Computed values

formula, symmetry, system, functional, remark, result
the gas-phase oxidative addition RhH(CO)3 + CH3CH2I → RhH(C2H5)I(CO)3, -, -, CCSD(T)//ωB97X-D3(BJ), "the same calculation in ωB97M-V missed its lab check on activation energies; backside and radical paths weren't searched; its basis overbinds saddles with such heavy atoms, so the barrier is probably too low", "activation enthalpy at 298 K (from separated reactants, singlet path) 104.1 kJ/mol"
3C-silicon carbide, -, "C_Si–N_C complex, 3C polytype, charge 0, spin 1/2, about C3v symmetry, nucleus: Si with 4 C at 1.87 to 1.91 Å, 2.66 Å from the atom with the most spin, mean of 3 alike", HSE, the isotropic part lacks core polarization, isotropic ²⁹Si hyperfine coupling a -46.5 MHz; axial ²⁹Si hyperfine coupling b (A∥ = a + 2b) -2.99 MHz
amorphous indium zinc oxide with an atomic In:Zn ratio of 2:1, -, "O atom (neighbours Zn at 2.03 Å (which has 4 O), In at 2.17 Å (5 O), In at 2.18 Å (5 O), In at 2.31 Å (5 O)), quenched, defect-free, sample ID 4, 1 eV broadening applied, energy calibrant: measured ZnO peak", r²SCAN with half a core hole, such values missed their lab check; a learned potential made the glass, onset of the O K-edge absorption (where the cross-section reaches 0.25 Mb) 531.55 eV; centroid of the O K-edge absorption (over 528 to 548 eV) 538.09 eV; peak energy of the O K-edge absorption (1st of 2 peaks) 534.1 eV; peak energy of the O K-edge absorption (2nd of 2 peaks) 536.4 eV
chlorine-passivated Si(100)-2×1 surface with one chlorine atom on each dimer atom, -, "etch step Cl(g) → Cl (on the site's own Si), with the surface's Ge-Si parted (the first reaction of Cl• near the Si-Si back bond of (*Ge)(*Si)SiCl2; once the site has reacted with 1 Cl2; Ge in place of one of the site's Si neighbours), in-plane cell area of 1.18 nm²", RPBE//r²SCAN+rVV10, r2SCAN+rVV10 missed its lab check on barriers; another bond may react more easily; includes the strain of a crowded layer; semilocal DFT tends to lower or remove radicals' barriers, activation barrier (from the adsorbed state) 0.33 eV; reverse barrier 1.97 eV
the reaction Pt(CH3)2(CO)2* + H* → Pt(CH3)(CO)2* + CH4* on Si-terminated PtSi(011) (axes b < a < c) precovered with 2.5 H per nm², -, 1.58 nm² cell, r²SCAN+rVV10//rev-vdW-DF2, the same calculation in rev-vdW-DF2 missed its lab check on clean surfaces' barriers; it may split as it lands, activation barrier from the separately adsorbed reactants 1.23 eV
"aqueous conversion of [Bi(SO4)2(H2O)6]⁻ (distorted dodecahedral, singlet, ligand bound by 2 sulfuryl O) to [Bi(SO4)2(H2O)5]⁻ (square antiprismatic, singlet, ligand bound by 3 sulfuryl O)", -, "balanced by liquid water; ligand, in any protonation state: sulfate", PBE0-D3(BJ)/SMD//B3LYP-D4 with no outer waters, not checked against measurements, standard Gibbs energy change at 25 °C 7.6 kJ/mol
molybdenum phosphide, P6̄m2, "Fᵢ, energetically preferred site, F with 3 Mo and 6 P neighbors, HF as the F source, H₂ released", r²SCAN, not checked against measurements, solution energy (without zero-point energy) 3.41 eV; solution energy (with zero-point energy) 3.38 eV
wurtzite zinc(II) oxide, -, "S_O–Va_O complex, charge +1, spin 1/2, about Cs symmetry, nucleus: O with 4 Zn at 1.93 to 1.99 Å, 3.49 Å from the atom with the most spin, mean of 2 alike", DD-PBE0 on HSE06 geometries, this charge is never the stable one, isotropic ¹⁷O hyperfine coupling a -21.3 MHz; axial ¹⁷O hyperfine coupling b (A∥ = a + 2b) -5.48 MHz; quadrupole coupling eQVzz/h of ¹⁷O -0.93 MHz; net spin on the atom (in its Voronoi cell) 0.036 electrons
gaseous SeMe(NCO), -, name: (isocyanato)(methyl)selenium, binary-encounter-Bethe (BEB) theory on G0W0 levels//ωB97X-D3(BJ), not checked against measurements, electron energy at the peak of the ionization cross section 76 eV
"Si0.5Ge0.5(100)-(2×1), with one H on each dimer atom", -, "etch step (*Ge)SiF3 + HF(g) + H2O(g) → *GeH + H2O(g) + SiF4(g) (HF breaking the last Si-Ge back bond, with H2O as the proton's relay; once the site has reacted with 2 HF), at a site where one Si atom starts bonded to F at 1.58, F at 1.59, F at 1.59, Ge at 2.37 Å, 1.22 nm² cell", ωB97M-V//r²SCAN+rVV10, r2SCAN+rVV10 missed its lab check on barriers; a lower path may exist; one random arrangement of the alloy, activation barrier (from the adsorbed state) 1.29 eV; transition-state energy (relative to the separated reactants) 0.49 eV; reverse barrier (from the adsorbed products) 2.33 eV
Si-site Al substitution at the coincidence interface joining Pnma NiSi(010) to two-layer graphene, -, "substituting for Si 1.6 Å from the interface plane, one solute atom per 1.13 nm², matched at 4:21 surface cells, rotated by 12.6°, graphene strained by 2.4% and 1%", r²SCAN+rVV10, "not checked against measurements; an idealized interface, with no sites tried inside the graphene", segregation energy from a substitutional site in bulk NiSi (negative if bound) -0.36 eV
"isolated Al atom adsorbed on diamond(111) capped by a full monolayer of H, one per top C atom", -, -, HSE06+D3(BJ)//r²SCAN+rVV10, the same calculation in r2SCAN+rVV10 missed its lab check on metal adatoms, adsorption energy from the free atom (negative if bound) -0.398 eV